Simulation summary

| crystal | symmetry | functional | remark | C44 [GPa] | Voigt-Reuss-Hill Poisson ratio ν_VRH | aggregate compressional wave velocity VP [km s⁻¹] | aggregate shear-wave velocity VS [km s⁻¹] | Debye temperature from elastic wave velocities [K] |
|---|---|---|---|---|---|---|---|---|
| strontium thioaluminate | I422 | PET-OMat-S (machine-learned potential) | - | 21.15 | 0.253 | 4.934 | 2.838 | 325.1 |
| FeCoGa | I4mm | DFT (r2SCAN) | doubtful | 96.00 | 0.311 | 5.315 | 2.782 | 402.9 |